LAK predicts that O on N's site in a stack of monoclinic HfO2(001) between TiN(111) electrodes (0.8 Å off the electrode's outermost plane at interface 1, site: 6 Ti, 6.3×10¹³ per cm²) (remark: one site in one model; the defect moves or rebonds away from this site; only its sign was checked against measurements) has a shift of the electron barrier (positive if the effective work function rises) of 0.08 eV.